Calculated properties

With PBE0-D3(BJ)/SMD//B3LYP-D4, we obtain for Ge–N bond scission by H₃PO₄(aq) in the GeF₃-NHGe(OH)₃ cluster model of an oxidized Ge nitride surface (associative attack at 1 molar etchant, with 3 more water molecules included explicitly) (remark: this method missed its lab check) a relative Gibbs energy of intermediate 4 (adduct, 25 °C, separated reactants taken as zero) of -74.5 kJ/mol, a Gibbs free energy at 25 °C of the fifth transition structure (breaking Ge–N bond) referenced to the infinitely separated reactants of -12.1 kJ/mol and a G(product complex) − G(separated reactants) at 25 °C of -52.1 kJ/mol.
Calculations on the cleavage of the Si–N bond of the silicon nitride cluster model SiF₃-N(SiH₃)₂ by HF in aqueous solution (associative attack at 1 molar etchant, with 6 more water molecules included explicitly) with ωB97M-V/C-PCM//B3LYP-D4 (remark: this method missed its lab check) yield a relative Gibbs energy of intermediate 4 (adduct, 25 °C, separated reactants taken as zero) of -14.8 kJ/mol, a Gibbs free energy at 25 °C of the fifth transition structure (breaking Si–N bond) referenced to the infinitely separated reactants of -1.1 kJ/mol and a G(product complex) − G(separated reactants) at 25 °C of -25.5 kJ/mol.